Q: What does hybrid DFT (HSE06) give for Ag2SrI4 (C2/m)?
A: The calculated band gap is 3.56 eV.

Task: estimate the hybrid DFT (HSE06) result for Fe4GeSi3Y2 (Amm2) (+2.4% biaxial strain in (001), no Poisson relaxation).
Answer: calculated band gap 0.00 eV